Calculated properties

* MgCaO2 in R-3m, +2% biaxial strain in the (11-20) plane: GLLB-SC hole mass (harmonic mean over directions) 1.207 m_e
* Sn2Ge2S3Te, sheet: rev-vdW-DF2 (remark: doubtful) electron affinity 4.39 eV